Calculated properties

Mg3SSeTe (Imm2, orthorhombic), (1 0 0)-oriented surface, film thickness 6.4 Å | PBEsol | E_vac − E_CBM: 3.34 eV